DFT results

## Sn3AsTe2 (C2/m), (001) surface, 19.7 Å film
PET-MAD-S 1.6 (machine-learned potential) results
specific surface energy: 0.25 J/m2

## (100)-oriented SrMgPdSi<sub>2</sub> surface (I-4m2, tetragonal), 8.5 Å slab
HSE06 results
remark: doubtful: it includes the strain energy of another functional's geometry
specific surface energy: 1.06 J/m2

## CuIn2AsTe2 (I-4m2), (100) surface, 6.5 Å film
PBEsol results
specific surface energy: 0.50 J/m2

## Ca2NbN3 (C2/c), (001) surface, 7.9 Å film
PET-MAD-S 1.6 (machine-learned potential) results
specific surface energy: 1.58 J/m2

## RbGeF2Cl (P21/m), (010) surface, 15.0 Å film
PBEsol results
specific surface energy: 0.15 J/m2

## CaLaNi4Ge2 (P-6m2), (11-20) surface, 8.1 Å film
HSEsol results
remark: doubtful: it includes the strain energy of another functional's geometry
specific surface energy: 1.52 J/m2

## (11-20)-oriented Mg<sub>2</sub>Zn<sub>3</sub>S<sub>2</sub>Te<sub>3</sub> surface (R3m, rhombohedral), 8.4 Å slab
LDA results
remark: doubtful: it includes the strain energy of another functional's geometry
specific surface energy: 0.44 J/m2

## (110)-oriented Au<sub>2</sub>Ag<sub>12</sub>In<sub>5</sub> surface (C2/m, monoclinic), 13.3 Å slab
PBEsol results
specific surface energy: 0.88 J/m2

## (110)-oriented Fe<sub>4</sub>Pd<sub>5</sub> surface (I4/mmm, tetragonal), 11.3 Å slab
r²SCAN results
specific surface energy: 2.01 J/m2

## (110)-oriented TaCo<sub>4</sub>Al<sub>5</sub> surface (P4/mmm, tetragonal), 8.0 Å slab
PET-OMat-S (machine-learned potential) results
specific surface energy: 2.04 J/m2

## (110)-oriented Ca<sub>5</sub>RhPd<sub>4</sub> surface (P4/mmm, tetragonal), 9.9 Å slab
r²SCAN+SOC results
remark: doubtful: it includes the strain energy of another functional's geometry
specific surface energy: 0.88 J/m2

## (010)-oriented SbAlTe<sub>3</sub> surface (P2<sub>1</sub>/m, monoclinic), 8.1 Å slab
PBEsol results
specific surface energy: 0.13 J/m2

## (010)-oriented Ni<sub>4</sub>InSb surface (Cmcm, orthorhombic), 8.7 Å slab
MACE-MPA-0 (machine-learned potential) results
specific surface energy: 1.08 J/m2

## (0001)-oriented CrRh<sub>2</sub> surface (P6<sub>3</sub>/mmc, hexagonal), 6.4 Å slab
SCAN+rVV10 results
remark: doubtful: it includes the strain energy of another functional's geometry
specific surface energy: 1.81 J/m2

## (100)-oriented Pd<sub>5</sub>Sn surface (Cmmm, orthorhombic), 8.0 Å slab
HSE06 results
remark: doubtful: it includes the strain energy of another functional's geometry
specific surface energy: 1.35 J/m2

## Ti6Ga2O (Fm-3m), (111) surface, 13.9 Å film
r²SCAN results
specific surface energy: 2.37 J/m2

## (010)-oriented Cs<sub>4</sub>RuO<sub>4</sub> surface (C2/m, monoclinic), 9.9 Å slab
MACE-MPA-0 (machine-learned potential) results
specific surface energy: 0.38 J/m2

## (010)-oriented K<sub>5</sub>H<sub>3</sub>F<sub>2</sub> surface (C2/m, monoclinic), 7.7 Å slab
PBEsol results
specific surface energy: 0.34 J/m2

## (110)-oriented FePdNi<sub>4</sub> surface (C2/m, monoclinic), 9.6 Å slab
LDA results
remark: doubtful: it includes the strain energy of another functional's geometry
specific surface energy: 3.11 J/m2

## (110)-oriented Sc<sub>3</sub>RhNi<sub>2</sub> surface (P4/mmm, tetragonal), 4.4 Å slab
BEEF-vdW results
remark: doubtful: it includes the strain energy of another functional's geometry
specific surface energy: 1.35 J/m2

## (101)-oriented Sc<sub>3</sub>Cu<sub>2</sub>Al surface (P4/mmm, tetragonal), 12.3 Å slab
r²SCAN results
specific surface energy: 1.69 J/m2

## (110)-oriented MnP-type palladium monosilicide surface (Pnma, orthorhombic), 5.8 Å slab
HSE06 results
remark: doubtful: it includes the strain energy of another functional's geometry
specific surface energy: 1.41 J/m2

## (010)-oriented Ba<sub>2</sub>CaIn<sub>2</sub>Sb<sub>4</sub> surface (C2/m, monoclinic), 10.2 Å slab
N12 results
remark: doubtful: it includes the strain energy of another functional's geometry
specific surface energy: 0.50 J/m2

## (100)-oriented Cs<sub>2</sub>TeCl<sub>4</sub>Br<sub>2</sub> surface (I4/mmm, tetragonal), 7.5 Å slab
r²SCAN+D4 results
specific surface energy: 0.15 J/m2

## (010)-oriented Cd<sub>5</sub>STe<sub>4</sub> surface (Cm, monoclinic), 9.0 Å slab
LDA results
remark: doubtful: it includes the strain energy of another functional's geometry
specific surface energy: 0.42 J/m2

## CoPSe (cobalt phosphoselenide) (P2<sub>1</sub>3, cubic), (001) surface, 13.8 Å slab
LDA results
remark: doubtful: it includes the strain energy of another functional's geometry
specific surface energy: 1.36 J/m2

## (11-20)-oriented Cs<sub>2</sub>K<sub>2</sub>HgSb<sub>2</sub> surface (R-3m, rhombohedral), 12.2 Å slab
PET-OMAD-S (machine-learned potential) results
specific surface energy: 0.18 J/m2

## Au2Cu (I4/mmm), (001) surface, 11.0 Å film
HSE06 results
remark: doubtful: it includes the strain energy of another functional's geometry
specific surface energy: 0.77 J/m2

## (10-10)-oriented Pd<sub>2</sub>Cu<sub>7</sub> surface (P-31m, trigonal), 7.8 Å slab
PBEsol results
specific surface energy: 1.89 J/m2

## TaNi2Al3 (P4/mmm), (110) surface, 8.1 Å film
WC results
remark: doubtful: it includes the strain energy of another functional's geometry
specific surface energy: 2.13 J/m2

## MgRuGa (I4mm), (110) surface, 11.2 Å film
PBEsol results
specific surface energy: 1.61 J/m2

## (100)-oriented CsHO surface (Pnma, orthorhombic), 6.6 Å slab
HSE06 results
specific surface energy: 0.15 J/m2